1. intermetallic Mg₂Ni₂Sn (C2/c, no. 15): r²SCAN ε2 at 0.5 eV excluding the intraband (Drude) term 41, ε2 at 0.75 eV excluding the intraband (Drude) term 48, ε2 at 1 eV excluding the intraband (Drude) term 37, ε2 at 1.25 eV excluding the intraband (Drude) term 32, ε2 at 1.5 eV excluding the intraband (Drude) term 24, ε2 at 2 eV excluding the intraband (Drude) term 20
2. ordered LaIr₂As₀.₅P₁.₅ (P-4m2, no. 115): r²SCAN ε2 at 0.5 eV excluding the intraband (Drude) term 46, ε2 at 0.75 eV excluding the intraband (Drude) term 24, ε2 at 1 eV excluding the intraband (Drude) term 16, ε2 at 1.25 eV excluding the intraband (Drude) term 20, ε2 at 1.5 eV excluding the intraband (Drude) term 18, ε2 at 2 eV excluding the intraband (Drude) term 16
3. intermetallic Ca₃MgIn (Cmcm, no. 63): r²SCAN ε2 at 0.5 eV excluding the intraband (Drude) term 79, ε2 at 0.75 eV excluding the intraband (Drude) term 52, ε2 at 1 eV excluding the intraband (Drude) term 32, ε2 at 1.25 eV excluding the intraband (Drude) term 27, ε2 at 1.5 eV excluding the intraband (Drude) term 15, ε2 at 2 eV excluding the intraband (Drude) term 8.2
4. cerium magnesium palladium phosphide CeMgPd₅P₂ (P4/mmm, no. 123): r²SCAN ε2 at 3 eV excluding the intraband (Drude) term 9.3, ε2 at 5 eV excluding the intraband (Drude) term 6.1
5. C54 TiSi₂: r²SCAN ε2 at 3 eV excluding the intraband (Drude) term 16, ε2 at 5 eV excluding the intraband (Drude) term 21
6. intermetallic ScInSn (Cmcm, no. 63): r²SCAN ε2 at 0.5 eV excluding the intraband (Drude) term 66, ε2 at 0.75 eV excluding the intraband (Drude) term 44, ε2 at 1 eV excluding the intraband (Drude) term 37, ε2 at 1.25 eV excluding the intraband (Drude) term 31, ε2 at 1.5 eV excluding the intraband (Drude) term 29, ε2 at 2 eV excluding the intraband (Drude) term 24
7. TiCoSi (P-62m): r²SCAN ε2 at 0.5 eV excluding the intraband (Drude) term 16, ε2 at 0.75 eV excluding the intraband (Drude) term 17, ε2 at 1 eV excluding the intraband (Drude) term 21, ε2 at 1.25 eV excluding the intraband (Drude) term 24, ε2 at 1.5 eV excluding the intraband (Drude) term 27, ε2 at 2 eV excluding the intraband (Drude) term 29
8. tantalum tin arsenide Ta₁₂Sn₃As (Pmmm, no. 47): r²SCAN ε2 at 0.5 eV excluding the intraband (Drude) term 62, ε2 at 0.75 eV excluding the intraband (Drude) term 43, ε2 at 1 eV excluding the intraband (Drude) term 29, ε2 at 1.25 eV excluding the intraband (Drude) term 26, ε2 at 1.5 eV excluding the intraband (Drude) term 30, ε2 at 2 eV excluding the intraband (Drude) term 28
9. yttrium nickel rhodium silicide Y₃Ni₂Rh₂Si₄ (Immm, no. 71): r²SCAN ε2 at 0.5 eV excluding the intraband (Drude) term 67, ε2 at 0.75 eV excluding the intraband (Drude) term 56, ε2 at 1 eV excluding the intraband (Drude) term 33, ε2 at 1.25 eV excluding the intraband (Drude) term 21, ε2 at 1.5 eV excluding the intraband (Drude) term 20, ε2 at 2 eV excluding the intraband (Drude) term 13
10. intermetallic Ru₄AuAl₅ (P4/mmm, no. 123): r²SCAN ε2 at 0.5 eV excluding the intraband (Drude) term 52, ε2 at 0.75 eV excluding the intraband (Drude) term 20, ε2 at 1 eV excluding the intraband (Drude) term 12, ε2 at 1.25 eV excluding the intraband (Drude) term 12, ε2 at 1.5 eV excluding the intraband (Drude) term 7.0, ε2 at 2 eV excluding the intraband (Drude) term 9.3
11. Y4NiIr2 (R-3m): r²SCAN ε2 at 0.5 eV excluding the intraband (Drude) term 33, ε2 at 0.75 eV excluding the intraband (Drude) term 27, ε2 at 1 eV excluding the intraband (Drude) term 24, ε2 at 1.25 eV excluding the intraband (Drude) term 23, ε2 at 1.5 eV excluding the intraband (Drude) term 23, ε2 at 2 eV excluding the intraband (Drude) term 15
12. francium indium telluride FrInTe (Cmcm, no. 63): r²SCAN+rVV10 ε2 at 0.5 eV excluding the intraband (Drude) term 8.3, ε2 at 0.75 eV excluding the intraband (Drude) term 8.7, ε2 at 1 eV excluding the intraband (Drude) term 7.1, ε2 at 1.25 eV excluding the intraband (Drude) term 2.3, ε2 at 1.5 eV excluding the intraband (Drude) term 1.3, ε2 at 2 eV excluding the intraband (Drude) term 1.5
13. ordered YAs₀.₂₅P₀.₇₅ (Cmmm, no. 65): r²SCAN ε2 at 3 eV excluding the intraband (Drude) term 8.9, ε2 at 5 eV excluding the intraband (Drude) term 8.7
14. intermetallic NbRhPdCu (I-4m2, no. 119): r²SCAN ε2 at 0.5 eV excluding the intraband (Drude) term 5.3, ε2 at 0.75 eV excluding the intraband (Drude) term 12, ε2 at 1 eV excluding the intraband (Drude) term 22, ε2 at 1.25 eV excluding the intraband (Drude) term 34, ε2 at 1.5 eV excluding the intraband (Drude) term 31, ε2 at 2 eV excluding the intraband (Drude) term 33
15. Mo2Ir3B5 (Imm2): r²SCAN ε2 at 3 eV excluding the intraband (Drude) term 20, ε2 at 5 eV excluding the intraband (Drude) term 13
16. hafnium germanide HfGe₂ (Fddd, no. 70): r²SCAN ε2 at 0.5 eV excluding the intraband (Drude) term 34, ε2 at 0.75 eV excluding the intraband (Drude) term 36, ε2 at 1 eV excluding the intraband (Drude) term 33, ε2 at 1.25 eV excluding the intraband (Drude) term 25, ε2 at 1.5 eV excluding the intraband (Drude) term 26, ε2 at 2 eV excluding the intraband (Drude) term 23